DFT results

Al2C(11-20) (P-3m1, #164), 4.6 Å slab
functional: DFT (LDA)
remark: doubtful: it includes the strain energy of another functional's geometry
surface energy γ: 2.19 J/m²

ScBiRu2O6 (R3, #146), Al dopant on a Sc site (Al_Sc), substitution level 1/4
functional: r²SCAN+SOC
remark: doubtful: it includes the strain energy of another functional's geometry
substitution energy E_sub: 2.26 eV

arsenious oxide, neutral O-site vacancy (V_O) (site 1 of 3) in a sheet, 20-atom supercell, O-rich conditions
functional: DFT-PBEsol
energy of formation: 2.95 eV

PdCoNiAuIn6 (Pm, #6)
functional: BEEF-vdW
reflectance at 589 nm: 60.70 %
refractive index at 589 nm: 3.462
extinction coefficient k at 589 nm: 3.915
refractive index at 193 nm: 0.887
extinction coefficient k at 193 nm: 1.980

Sc3Ga2N5, (001) film, about 8 Å thick ({110} on the underlying cubic axes), with P for the outermost N
functional: MVS
average DOS within approximately ±0.2 eV of the Fermi level: 0.204 states/eV per atom

MgZnGa2Al2O8 (Imm2, #44)
functional: DFT-PBEsol
polycrystalline transverse sound velocity: 4.298 km/s
Debye temperature ΘD from the average sound velocity: 663.7 K

SnGe4Si (I-4m2), (100) surface, 8.2 Å film, hydrogen-capped
functional: LAK
CBM depth below vacuum: 3.22 eV

aluminium antimonide, Hf dopant on an Al site (Hf_Al), substitution level 1/27
functional: DFT-PBEsol
remark: doubtful
substitution energy E_sub: 1.68 eV

Mg3CdZn4O8 (P3m1, #156), neutral O-site vacancy (V_O) (site 6 of 8), simulation box of 48 atoms
functional: DFT-HSE06
calculated largest spacing between adjacent energy levels near the Fermi level: 2.469 eV
calculated HOMO-LUMO gap: 2.469 eV

fluorite-type nickel disilicide, Mg dopant on a Ni site (Mg_Ni), substitution level 1/16
functional: DFT-HSE06
remark: doubtful
average DOS within approximately ±0.4 eV of the Fermi level: 0.239 states/eV per atom

Mg3Zn5S5Se3 (Pm, #6), In dopant on a Zn site (In_Zn) (site 4 of 5), substitution level 1/10
functional: DFT-r2SCAN
substitution energy E_sub: 1.81 eV

Nb7Mo (P4/mmm, #123), neutral Mo-on-Nb antisite (Mo_Nb) (site 2 of 4), 32-atom supercell, Nb-rich conditions
functional: mBEEF
remark: doubtful: it includes the strain energy of another functional's geometry
energy of formation: 0.11 eV

Ag2AuIn(11-20) (P3m1, #156), 9.0 Å slab
functional: DFT-PBEsol
remark: doubtful
average DOS within approximately ±0.2 eV of the Fermi level: 0.313 states/eV per atom

LaNb2Al4(100) (I4/mmm, #139), 14.0 Å slab
functional: DFT (LDA)
E_vac − EF: 4.36 eV

Ti2RuB2(100) (P4/mbm, #127), 8.7 Å slab
functional: r²SCAN+rVV10
E_vac − EF: 3.93 eV

Cd2STe (R3m), (11-20) surface, 4.4 Å film
functional: DFT-PBEsol
calculated band gap Eg: 2.06 eV

ScPtAgIn(110) (F-43m, #216), 4.7 Å slab
functional: DFT-r2SCAN
mean distance to the closest neighbouring atom: 2.719 angstrom
slab thickness between the outermost nuclei: 2.977 angstrom
shortest interatomic distance d_min: 2.592 angstrom

β1-Cu3Al, Zn dopant on a Cu site (Zn_Cu) (next to 8 Cu), Zn doping level: 8.33%
functional: DFT-PBEsol
remark: doubtful
average DOS within approximately ±0.4 eV of the Fermi level: 0.298 states/eV per atom

Ag2Al2SSe3 (C2, #5)
functional: MACE-MPA-0 (machine-learned potential)
atomic volume: 24.5 Å^3/atom

Nb2Ni (I4/mcm), (100) surface, 12.3 Å film
functional: DFT-HSE06
E_vac − EF: 3.55 eV

MgZnSe2 (P1, #1), Al dopant on a Zn site (Al_Zn) (site 2 of 3), substitution level 1/6
functional: DFT-HSE06
calculated largest spacing between adjacent energy levels near the Fermi level: 2.610 eV
calculated HOMO-LUMO gap: 0.000 eV

Ba3NiO4 (R-3c, #167), Cd dopant on a Ni site (Cd_Ni), substitution level 1/4
functional: DFT-r2SCAN
lattice parameter a: 7.914 angstrom
c-axis lattice parameter: 16.59 angstrom
mean dopant-site bond length (CN = 3): 2.068 angstrom
relative change in volume per atom: 1.733 %

Au4Ag5In(100) (C2/m, #12), 21.7 Å slab
functional: SG4
remark: doubtful: the k-mesh, or the interpolation on it, may be too coarse
E_vac − EF: 4.37 eV

Ti6NO(10-11) (P-31c, #163), 8.0 Å slab
functional: DFT-r2SCAN
average DOS within approximately ±0.2 eV of the Fermi level: 0.902 states/eV per atom

CaPdTeO6 (P312, #149)
functional: HISS
atomic volume: 12.7 Å^3/atom

PdAg2 (Pnma, #62)
functional: GAM
average DOS within approximately ±0.4 eV of the Fermi level: 0.326 states/eV per atom

Li2SnF6 (C2/m)
functional: DFT-r2SCAN
calculated band gap Eg: 6.24 eV

Mn2CrCGe(100) (I4/mcm, #140), 7.8 Å slab
functional: SevenNet-l3i5 (machine-learned potential)
surface energy γ: 1.79 J/m²

Ti2WGe2 (P4/mbm, #127), neutral interstitial N atom (N_i), simulation box of 30 atoms
functional: DFT-PBEsol
average DOS within approximately ±0.4 eV of the Fermi level: 0.544 states/eV per atom

BaSr2RuO5 (Imm2, #44)
functional: DFT-PBEsol
atomic volume: 15.0 Å^3/atom

HfTi2O6 (Cm, #8), neutral Ti-site vacancy (V_Ti) (site 2 of 2), simulation box of 36 atoms
functional: DFT-r2SCAN
calculated largest spacing between adjacent energy levels near the Fermi level: 1.946 eV
calculated HOMO-LUMO gap: 0.650 eV

K2YSbS4 (P2/m, #10), neutral Y-on-K antisite (Y_K) (site 1 of 2), 32-atom supercell, referenced to the pure elements
functional: DFT-r2SCAN
energy of formation: 0.02 eV